Compound  Symmetry  Case  Method  Remark  Result
amorphous InGaZnO4 with 6.9 OH per nm²  -  band of the Si-H stretch of SiH3 bonded to O (the highest in wavenumber of 3 such; one mode per cell) at the reacting site before the step O-H* + O-SiH3* → (O)2SiH2* + H2 (earlier: SiH3(NiPr2) binds at O-H and loses NiPr2 as HNiPr2), 1.2 nm² cell  r²SCAN+rVV10  such values missed their lab check in r2SCAN+rVV10; one small patch, and a learned potential made the glass  harmonic wavenumber 2231 cm-1; anharmonic wavenumber (Morse estimate) 2153 cm-1; harmonic wavenumber with D in place of H 1606 cm-1
adsorbed SiH3Cl → adsorbed SiH2Cl + adsorbed H on Co/Si-terminated CoSi(100) bearing 1.3 iPr-amd ligands per nm²  -  1.56 nm² cell, iPr-amd: N,N'-diisopropylacetamidinate  optB88-vdW//rev-vdW-DF2  the same calculation in rev-vdW-DF2 missed its lab check on clean surfaces' barriers  reverse activation barrier from the separately adsorbed products 0.45 eV; energy of the transition state relative to the gas-phase reactant -1.32 eV
3-atom Mn nanocluster on Mo(110) with O occupying threefold hollows in a (2×1) superstructure at 50% of a monolayer  -  putative ground state, reactive adsorption included  DFT (PBEsol)  the same calculation in r2SCAN+rVV10 missed its lab check; it reacts with the surface, and a lower structure may well be missing  binding energy per atom against isolated adatoms (positive if bound) 0.87 eV; binding energy per atom against free atoms (positive if bound) 3.83 eV
AlP (F-43m) with Ge on 3.12% of the P sites (7.6×10²⁰ cm⁻³)  -  periodic array of neutral dopants, at the undoped r2SCAN lattice, site symmetry -43m, no spin-orbit coupling  HSE06 on r²SCAN geometries  not checked against measurements; another form is close in energy, and other methods may prefer it; its carriers are neither clearly free nor bound; the valence band edge is ill-defined  calculated mean energy of the second-lowest minority-spin impurity band in the gap (above the valence band edge) 0.45 eV; calculated bottom of the second-lowest minority-spin impurity band in the gap (above the valence band edge) 0.28 eV; calculated top of the second-lowest minority-spin impurity band in the gap (above the valence band edge) 0.53 eV; filling of the second-lowest minority-spin impurity band in the gap 50 %; share on Ge of the second-lowest minority-spin impurity band in the gap 30 %; share on Ge's neighbors of the second-lowest minority-spin impurity band in the gap 16 %
NH2 adsorbed on Rh(111) precovered with 2.5 Me-amd per nm²  -  1.57 nm² cell, Me-amd: N,N'-dimethylacetamidinate  optB88-vdW//rev-vdW-DF2  the same calculation in rev-vdW-DF2 missed its lab check on clean surfaces  formation energy (against NH3(g) and H2(g)) -0.37 eV
monoclinic HfO2  P21/c  interstitial Na atom  hybrid DFT (HSE06)  a lower state may be missing; the carriers may be the host's own; the host's gap may be too narrow; this method missed its lab check  transition level below conduction band (+1/0) 0.29 eV
the reaction H2* → 2 H* on Al/Rh-terminated RhAl(110) precovered with 6.9 Cl per nm²  -  1.01 nm² cell  harmonic transition-state theory on RPBE//rev-vdW-DF2  any barrier to entering the layer is left out  log10 of the reaction probability per collision from the gas (300 °C, if the layer doesn't block it) -1.3
SiH2Cl on Si-terminated TaSi2(10-12) with 6.5 I atoms per nm² preadsorbed  -  slab area 1.53 × 10⁻¹⁴ cm² per cell  RPBE//rev-vdW-DF2  the same calculation in rev-vdW-DF2 missed its lab check on clean surfaces; an adsorbed state may be short-lived; the search may have missed a lower arrangement of the layer  formation energy (against SiH4(g), HCl(g) and H2(g)) 1.11 eV; change in adsorption energy from the clean surface (positive if weaker) 2.10 eV
monoclinic ZrO2  -  Ge hopping between interstitial positions, path: the lowest for long-range travel within one plane, charge 0  DFT (r2SCAN)  a rival form or path lies close; not checked against measurements  migration volume (positive if pressure raises the barrier) 12.6 Å³; slope of the migration barrier with tensile biaxial strain in the (001) plane 185 meV/%; slope of the migration barrier with tensile strain under uniaxial stress along [100] -16 meV/%
clean ZrN(100) surface after uptake of 14.3 F atoms/nm²  -  periodic surface cell, 0.84 nm² in area  r²SCAN+rVV10  a rebuilt layer, which a real surface needn't reach; the slab may be too thin  mean Bader charge (added F bonded to 2 Zr) -0.73 e; mean F-Zr bond length (added F bonded to 2 Zr) 2.115 Å
gaseous SiF4(NH3)  -  name: amminetetrafluorosilicon  binary-encounter-Bethe (BEB) theory on G0W0 levels//ωB97X-D3(BJ)  this method missed its lab check  peak total electron-impact ionization cross section 9.82 Å²
SiO2(101) (α-cristobalite, 4.9 single silanols/nm²)  -  band of the Si-O stretch of OH bonded to Si (mixed with the motion of the slab's own bonds; the higher in wavenumber of 2 such; one mode per cell) at the reacting site before the step O-MoCl4* + H2O → O-MoCl3(OH)* + HCl (earlier: MoCl5 binds at O-H and loses Cl as HCl), computational cell 1.6 nm² in area  rev-vdW-DF2  such values missed their lab check in r2SCAN+rVV10  harmonic wavenumber 941 cm-1
(0001)-oriented wurtzite AlN between short-circuited (110)-oriented RuAl electrodes  -  8 cation planes thick, CsCl-type RuAl strained to fit the film, abrupt single-domain model, polarized from bottom to top, with one N moved from the film's outermost layer into the electrode at the bottom interface, one per 83 Å², neutral cell  r²SCAN+rVV10  not checked against measurements; the electrode is strained by up to 6.2%  distance from the emptied site to the nearest Ru (after relaxation) 1.49 Å; distance from the emptied site to the nearest N (after relaxation) 2.98 Å; distance from the emptied site to the nearest Al (after relaxation) 1.79 Å; distance from the moved N to the nearest Ru (after relaxation) 1.99 Å; distance from the moved N to the nearest Al (after relaxation) 1.89 Å
aqueous reaction Sc(OH)2(H2O)-OSi(OH)3 + F⁻ (Sc–O cleavage, Sc silicate cluster model)  -  microsolvated by 3 extra waters, 1 mol/L etchant, metal binds the entering ligand first  ωB97M-V/C-PCM//B3LYP-D4  this method missed its lab check; includes the metal's uptake of water; the metal may hold too few waters; forms with a further bridge, which can be much lower, were left out  Gibbs energy of the product complex relative to the separated reactants (25 °C) -67.8 kJ/mol
ZrSiO4  I41/amd  C on O's site next to a vacancy of O, in the lowest form on its migration path  DFT (r2SCAN)  not checked against measurements  lowest principal value of the elastic dipole (positive if it expands the crystal) (charge -2, Fermi level at the valence band top) 6.8 eV; middle principal value of the elastic dipole (positive if it expands the crystal) (charge -2, Fermi level at the valence band top) 8.1 eV; highest principal value of the elastic dipole (positive if it expands the crystal) (charge -2, Fermi level at the valence band top) 9.4 eV
amorphous mixed oxide of indium, gallium and zinc in the atomic proportions 1:1:2  -  O atom (bonded to 2 Ga and 1 Zn; 2.90 Å from the defect) at an O vacancy (charge 0; the missing O was bonded to 2 Ga and 1 Zn; nearest metals Ga at 1.5 Å, Ga at 1.7 Å, Zn at 2.0 Å, Zn at 3.5 Å and Ga at 3.6 Å)  DFT (r2SCAN)  not checked against measurements; a learned potential made the glass; with the core hole its sign may differ  initial-state O 1s binding-energy shift (relative to its element's mean in the defect-free film) 0.10 eV; initial-state O 1s binding-energy shift (relative to the same atom without the defect) 0.06 eV
gas-phase reaction ZrCl3(OiPr) → ZrHCl3 + Me2CO  -  -  transition-state theory on ωB97M-V//PBE0-D3(BJ)  not checked against measurements; the saddle lies below the separated products; a structure keeps a stray imaginary mode  log10 of the high-pressure rate constant in s⁻¹ (400 °C) -1.1
conversion of the ethyl ligand to ethylidene, Ru(C2H5)Cp(CO)2* → Ru(CH3CH)Cp(CO)2* + H*, on Ru(10-15) bearing 8.9 CO per nm²  -  slab area 1.69 × 10⁻¹⁴ cm² per cell  RPBE//rev-vdW-DF2  it binds differently on the clean surface; the top lies below the separated reactants or products  energy of the transition state less that on the clean surface, both relative to the gas 2.22 eV
RhSi  Pnma  free-standing 0.77 nm thick (010) film, 5 atomic layers  DFT (r2SCAN)  magnetic here, unlike the bulk, perhaps spuriously  relaxed interlayer spacing (layers 1 and 2 from the top) 1.373 Å; relaxed interlayer spacing (layers 2 and 3 from the top) 1.582 Å; relaxed interlayer spacing (layers 3 and 4 from the top) 1.582 Å
amorphous In-Ga oxide (In:Ga = 1:5)  -  O atom (neighbours Ga at 1.85 Å (which has 4 O), Ga at 1.91 Å (5 O), Ga at 2.10 Å (5 O); 2.45 Å from the defect) at interstitial H (charge -1; as H on metal; nearest metals Ga at 1.5 Å, Ga at 2.6 Å, Ga at 2.7 Å, In at 2.8 Å and Ga at 3.1 Å)  DFT (r2SCAN)  not checked against measurements; a learned potential made the glass; usually not the lowest form at this charge; includes a lasting rearrangement of the glass; without the cell's charged background, about 0.2 eV higher per unit of positive charge; with the core hole its sign may differ  initial-state O 1s binding-energy shift (relative to its element's mean in the defect-free film) -0.55 eV; initial-state O 1s binding-energy shift (relative to the same atom without the defect) -0.53 eV
wurtzite AlN  P63mc  Y on Al's site next to a vacancy of N, charge 0, spin 1/2, about Cs symmetry, nucleus: Al with 3 N at 1.86 to 1.93 Å, 2.98 Å from the atom with the most spin, mean of 2 alike  r²SCAN on HSE06 geometries  the sign means little, as η is near 1  quadrupole coupling eQVzz/h of ²⁷Al -5.43 MHz
β-Si3N4(0001) with NH2 and NH coverages of 6.0 and 6.0 nm⁻²  -  band of the N-H stretch of NH bonded to two Si (one mode per cell) at the reacting site after the step N-H* + HfCl4 → N-HfCl3* + HCl, computational cell 1.5 nm² in area  r²SCAN+rVV10  the product may have lower forms  mean length of the stretching bonds 1.013 Å; Cartesian force constant between the bond's two atoms (along the bond) 41.1 eV/Å²
the gas-phase protolysis Ta(NH2)2Br3 + NH3 → Ta(NH2)3Br2 + HBr  -  -  transition-state theory with Eckart tunneling on ωB97M-V//ωB97X-D3(BJ)  this method missed its lab check on rates  log10 of the rate constant in cm³ molecule⁻¹ s⁻¹ (100 °C, high-pressure limit) -18.2; log10 of the rate constant in cm³ molecule⁻¹ s⁻¹ (200 °C, high-pressure limit) -17.2; log10 of the rate constant in cm³ molecule⁻¹ s⁻¹ (300 °C, high-pressure limit) -16.6; log10 of the rate constant in cm³ molecule⁻¹ s⁻¹ (400 °C, high-pressure limit) -16.1
reaction Ni(tmeda)Cl2* + Al* → Ni(tmeda)Cl* + AlCl* on Al-terminated Ni2Al3(10-11)  -  tmeda: tetramethylethylenediamine  harmonic transition-state theory on RPBE//rev-vdW-DF2  the barrier may be too low, as DFT didn't follow the whole path  log10 of the forward rate constant in s⁻¹ (200 °C, per site at unit coverages) 7.3; log10 of the forward rate constant in s⁻¹ (300 °C, per site at unit coverages) 8.2; log10 of the forward rate constant in s⁻¹ (400 °C, per site at unit coverages) 8.9; log10 of the backward rate constant in s⁻¹ (300 °C, per site at unit coverages) 1.5
monoclinic (P21/c) HfO2 with La on 12.5% of the cation sites and compensating vacancies on 3.12% of the O sites  -  clamped to the polar phase's (001) plane at +2% biaxial strain, in its own lowest orientation, one quasi-random Hf28La4O62 cell  r²SCAN+rVV10  -  density 9.495 g/cm³; effective polar phonon frequency 317 cm-1
rhombohedral LaAlO3  R-3c  Ca dopant on a La site complexed with an O monovacancy, charge +1, atom: Ca with 11 O at 2.44 to 2.87 Å and 2 Al at 3.12 to 3.13 Å, part of the defect  HSE06 ΔSCF on r²SCAN geometries  such values missed their lab check, which had only other elements  core-level Ca 2p binding-energy shift (relative to Ca on La's site at charge -1) 0.22 eV
Sn diffusion in Cu (bulk)  -  -  RPBE  the same calculation in r2SCAN missed its lab check  activation energy including any defect formation 1.45 eV
W(NtBu)2(NMe2)2 adsorbed on bare β-Ga2O3(010)  -  not dissociated, surface concentration 0.49E14 cm-2  RPBE-D3//r²SCAN+rVV10  not checked against measurements; the surface is metastable, as it has a lower form  adsorption energy (negative if bound) -3.33 eV
γ-InSe (R3m) with As on 3.12% of the Se sites (5.3×10²⁰ cm⁻³)  -  bulk layered crystal, periodic array of neutral dopants, site beside 3 In (in its layer's lower half, along z), at the undoped r2SCAN+rVV10 lattice, site symmetry 3m, no spin-orbit coupling  HSE06 on r²SCAN+rVV10 geometries  not checked against measurements; another form is close in energy, and other methods may prefer it; the mass is rough, as the band is strongly mixed  band velocity relative to the undoped band's (corrected for the array's band folding, at the Fermi surface) 1
the aqueous cleavage of the Si-H bond of Si(SiH3)2(OH)-H (a cluster model of silicon) by OH⁻  -  3 further explicit waters, etchant at 1 mol/L, associative path  ωB97M-V/SMD//B3LYP-D4  this method missed its lab check; the change with temperature is unreliable; rough, as its top isn't a saddle  log10 of the Eyring rate per bond in s⁻¹ (80 °C, 1 mol/L of etchant) 5.2
chlorinated α-Al2O3(0001) with 5.1 terminal Cl/nm² and 5.1 bridging OH/nm²  -  reaction O-H* + Hf(NEtMe)4 → O-Hf(NEtMe)3* + HNEtMe (first ligand exchange), slab model with a 1.37 nm² lateral cell  r²SCAN+rVV10  this method missed its lab check on barriers; other bonds change too  activation barrier (from an intermediate) 2.01 eV; transition-state energy (relative to the separated reactants) 0.57 eV; reverse barrier (from an intermediate) 2.94 eV
Mg+Mo co-substituted ZrO2 with the tetragonal P42/nmc structure (cation-site fractions: 6.25% Mg, 6.25% Mo)  -  stress-free, Zr28Mg2Mo2O64 SQS supercell, one configuration  r²SCAN+rVV10  not checked against measurements  shortest edge of the pseudocubic cell 5.074 Å; middle edge of the pseudocubic cell 5.095 Å; longest edge of the pseudocubic cell 5.204 Å